DFT results

compound & space group & case & functional & remark & result & experiment \\
\hline
Se & Pm-3m, cubic & (111)-oriented surface, 9.7 Å film & PET-OMat-S (machine-learned potential) & - & γ_surf 0.10 J/m^2 & Se (P3121): mean surface energy = 0.291 J/m² (sessile drop) \\
Mg2SiO4 & Cmc21 & Co substituting for Mg (6-fold site), 12.5% Co & AM05+U & - & theoretical largest energy gap near the Fermi level 3.455 eV; theoretical energy gap between occupied and unoccupied states 3.455 eV & undoped Mg2SiO4 (forsterite, Pnma): band gap = 8.4 eV (single crystal) \\
TiSnS2Se2 & P3m1 & neutral S vacancy (site 3 of 4), 48-atom cell, from the pure elements & r2SCAN+rVV10 & doubtful: it includes the strain energy of another functional's geometry & E_form 2.52 eV & - \\
HfIrGe & P63mc & (11-20) surface, 10.6 Å film & r²SCAN & doubtful: the cells may differ in a second way, such as a distortion that only some of them made, so their differences needn't come from the stated change & mean density of states in a window of roughly ±0.2 eV centred on E_F 0.269 states/eV per atom & - \\
RhCo & P4/mmm, tetragonal & - & PBEsol+SOC & - & mean density of states in a window of roughly ±0.2 eV centred on E_F 1.786 states/eV per atom; highest spin magnetic moment among all atomic sites 1.654 μ_B; maximum magnitude of the site-projected orbital moment 0.092 μ_B & - \\
Hf2SiAsTe2 & - & neutral Hf-on-Te antisite defect in a sheet, 54-atom cell & GGA-PBEsol & - & mean density of states in a window of roughly ±0.4 eV centred on E_F 0.307 states/eV per atom & - \\
MgAg2In & Fm-3m, cubic & Cd incorporated on the Ag sublattice, 1 in 16 & OFR2 & doubtful & mean density of states in a window of roughly ±0.4 eV centred on E_F 0.257 states/eV per atom & - \\
HfPtPd2 & I4/mmm & - & PET-OMat-S (machine-learned potential) & without LO-TO splitting & top zone-centre optical mode 182 cm^-1 & - \\